First-principles data

At the r2SCAN level, C15 Al2Ca in Fd-3m, No. 227 (structure optimized with r2SCAN) shows a ballistic conductance per area (across the (001) plane) of 0.649 ×10¹⁵ S/m², a ballistic conductance per area (across the (110) plane) of 0.642 ×10¹⁵ S/m² and a ballistic conductance per area (across the (111) plane) of 0.599 ×10¹⁵ S/m².
According to r2SCAN, orthorhombic LuPtAl intermetallic in Pnma, No. 62 (DFT-r2SCAN optimised structure, b0 < a0 < c0) has a ballistic conductance per area (across the (111) plane) of 0.434 ×10¹⁵ S/m².
At the HSE06 level, hexagonal YAgSn intermetallic in P63mc, No. 186 (structure optimized with r2SCAN) shows a ballistic conductance per area (across the (0001) plane) of 0.0579 ×10¹⁵ S/m², a ballistic conductance per area (across the (10-10) plane) of 0.0955 ×10¹⁵ S/m², a ballistic conductance per area (across the (11-20) plane) of 0.0978 ×10¹⁵ S/m² and a ballistic conductance per area (across the (10-11) plane) of 0.0893 ×10¹⁵ S/m².
At the HSE06 level, rhombohedral indium molybdenum sulfide InMo6S8 in R-3, No. 148 (structure optimized with r2SCAN) shows a ballistic conductance per area (across the (0001) plane) of 0.214 ×10¹⁵ S/m², a ballistic conductance per area (across the (10-10) plane) of 0.140 ×10¹⁵ S/m², a ballistic conductance per area (across the (11-20) plane) of 0.138 ×10¹⁵ S/m² and a ballistic conductance per area (across the (10-11) plane) of 0.173 ×10¹⁵ S/m².
At the HSE06 level, Heusler YPd2Sn (structure optimized with r2SCAN) (remark: the lattice has imaginary phonons at 295 K in one or more functionals) shows a ballistic conductance per area (across the (001) plane) of 0.507 ×10¹⁵ S/m², a ballistic conductance per area (across the (110) plane) of 0.530 ×10¹⁵ S/m² and a ballistic conductance per area (across the (111) plane) of 0.543 ×10¹⁵ S/m².
According to PBEsol, hexagonal lutetium nickel boride LuNi4B in P6/mmm, No. 191 (structure optimized with r2SCAN) has a ballistic conductance per area (across the (0001) plane) of 0.655 ×10¹⁵ S/m², a ballistic conductance per area (across the (10-10) plane) of 0.369 ×10¹⁵ S/m², a ballistic conductance per area (across the (11-20) plane) of 0.371 ×10¹⁵ S/m² and a ballistic conductance per area (across the (10-11) plane) of 0.508 ×10¹⁵ S/m².
According to r2SCAN+SOC, 2H Cu3Al martensite (in the setting with a < b) (remark: not checked against measurements) has a ballistic conductance per area (across the (111) plane) of 0.983 ×10¹⁵ S/m² and a ballistic conductance per area (mean over all planes) of 0.974 ×10¹⁵ S/m².
According to r2SCAN, NiAs-type platinum monobismuthide (remark: not checked against measurements) has a ballistic conductance per area (across the (0001) plane) of 0.693 ×10¹⁵ S/m², a ballistic conductance per area (across the (10-10) plane) of 0.801 ×10¹⁵ S/m², a ballistic conductance per area (across the (11-20) plane) of 0.815 ×10¹⁵ S/m², a ballistic conductance per area (across the (10-11) plane) of 0.762 ×10¹⁵ S/m² and a ballistic conductance per area (mean over all planes) of 0.757 ×10¹⁵ S/m².